Simulation summary

MoWS2Se2 (Pm, no. 6) by rev-vdW-DF2 => heat of formation -0.8 eV atom⁻¹
Hg3Cd2ZnS3Te3 (Cm, no. 8) by r2SCAN => heat of formation -0.4 eV atom⁻¹
ordered Hf0.75Zr0.25S2, nanosheet by rev-vdW-DF2 => heat of formation -1.7 eV atom⁻¹
Li2GeSeS2 (Cc, no. 9) by PBE (remark: doubtful) => average electron effective mass 0.55 mₑ